DFT results

With DFT (r2SCAN), we obtain for tetragonal Ti6Nb7Mo3Cu2 intermetallic [P4mm] a ΔE_f of -0.02 eV atom⁻¹. Calculations on tetragonal CeBe4N4 (cerium beryllium nitride) [I4/m] with DFT-PBE yield a volume per atom of 8.6 A^3/atom. With the Bethe-Salpeter equation (on r2SCAN's bands), we obtain for Cs2Hg5Br2Cl10 [C2/m] (gap: HSE06) a BSE binding energy of the lowest singlet exciton of 0.594 eV, an energy of the first bright exciton relative to the lowest singlet exciton of 0.000 meV, a total oscillator strength per unit volume of the lowest-energy bright exciton of 0.42 per nm³, an oscillator strength f of the lowest-energy bright exciton, maximized over light polarization of 1.3 per nm³ and an energy of the lowest singlet exciton relative to the lowest triplet of 445.0 meV. With DFT-PBE, we obtain for trigonal Na3LuBr6 (sodium lutetium bromide) [P-31c] a volume per atom of 32.3 A^3/atom.